With rev-vdW-DF2, we obtain for Ga$_{3}$B$_{3}$N$_{5}$Sb [P3m1] (remark: doubtful) a density of states within about 0.4 eV of the Fermi energy of 0.244 states/eV per atom.
With DFT (PBEsol), we obtain for Mo5B6 [Cmmm] (+1.5% biaxial strain in the (001) plane) a density of states within about 0.4 eV of the Fermi energy of 0.402 states/eV per atom, an E$_{strained}$ − E$_{unstrained}$ of 8.360 meV/atom and a ⟨σ$_{∥}$⟩ (tension positive) of 8.985 GPa.
With DFT (PBE), we obtain for NbAl5 [R-3c] (on the lattice of VAl5) (remark: doubtful: the average over energy may be far from the value at the Fermi level itself, and can even change the other way) a density of states within about 0.4 eV of the Fermi energy of 0.284 states/eV per atom.
With TPSS, we obtain for MoReS$_{3}$Se [P3m1] a density of states within about 0.4 eV of the Fermi energy of 0.427 states/eV per atom, a DOS spin polarization near E$_{F}$ of 9.15 % and a largest local magnetic moment (spin contribution) of 0.357 Bohr magnetons.
With DFT (PBE), we obtain for HfZrN$_{2}$ [P4mm] (under biaxial strain of -1% in the (001) plane) a density of states within about 0.4 eV of the Fermi energy of 0.293 states/eV per atom.
Calculations on HfNi$_{12}$Ga$_{3}$ [P4/mmm] (under biaxial strain of +2% in the (001) plane) with DFT (r2SCAN) (remark: doubtful) yield a density of states within about 0.4 eV of the Fermi energy of 0.625 states/eV per atom, a DOS spin polarization near E$_{F}$ of -43.82 %, an E$_{strained}$ − E$_{unstrained}$ of 7.026 meV/atom and a ⟨σ$_{∥}$⟩ (tension positive) of 4.340 GPa.
Calculations on Hf$_{3}$Ni$_{2}$Si$_{3}$ [Cmcm] (under biaxial strain of +1.5% in the (001) plane) with DFT (r2SCAN) yield a density of states within about 0.4 eV of the Fermi energy of 0.435 states/eV per atom.
Calculations on Hf2Ti5IrSi8 [Pm] (+1.2% biaxial strain in the (010) plane) with DFT (PBEsol) yield a density of states within about 0.4 eV of the Fermi energy of 0.486 states/eV per atom, an E$_{strained}$ − E$_{unstrained}$ of 3.500 meV/atom and a ⟨σ$_{∥}$⟩ (tension positive) of 3.062 GPa.
With PW91, we obtain for NbMoAl$_{10}$ [R$\bar{3}$] (uniaxially strained by -3% along [0001]) a density of states within about 0.4 eV of the Fermi energy of 0.204 states/eV per atom.
With optB88-vdW, we obtain for Bi3InGa2N6 [P3m1] a density of states within about 0.4 eV of the Fermi energy of 0.235 states/eV per atom.
Calculations on Ti$_{3}$NiSi$_{4}$ [Pmc2$_{1}$] with rSCAN yield a density of states within about 0.4 eV of the Fermi energy of 0.502 states/eV per atom.
With DFT (PBEsol), we obtain for Cu2TiO4 [Fd-3m] (at 10 GPa) a density of states within about 0.4 eV of the Fermi energy of 0.627 states/eV per atom, a DOS spin polarization near E$_{F}$ of -77.25 % and a largest local magnetic moment (spin contribution) of 0.627 Bohr magnetons.
Calculations on FeCoPt$_{2}$ [Cmmm] ([001], [010] shear strain component = +4.5%) with DFT (PBEsol) yield a density of states within about 0.4 eV of the Fermi energy of 0.995 states/eV per atom, a DOS spin polarization near E$_{F}$ of -46.84 %, a largest local magnetic moment (spin contribution) of 2.953 Bohr magnetons, an E$_{strained}$ − E$_{unstrained}$ of 11.62 meV/atom and a shear stress τ of 6.255 GPa.
With DFT (PBEsol), we obtain for RuNi$_{4}$Si$_{10}$ [R$\bar{3}$m] a density of states within about 0.4 eV of the Fermi energy of 0.272 states/eV per atom.
With TPSS, we obtain for In$_{3}$Li$_{5}$O$_{4}$ [C2/m] a density of states within about 0.4 eV of the Fermi energy of 0.185 states/eV per atom.
With DFT (PBE), we obtain for Ti$_{6}$Co$_{3}$Al$_{7}$ [Pmm2] ([100], [010] shear strain component = +2.4%) a density of states within about 0.4 eV of the Fermi energy of 0.916 states/eV per atom, a DOS spin polarization near E$_{F}$ of 1.44 %, a largest local magnetic moment (spin contribution) of 0.331 Bohr magnetons, an E$_{strained}$ − E$_{unstrained}$ of 2.694 meV/atom and a shear stress τ of 2.431 GPa.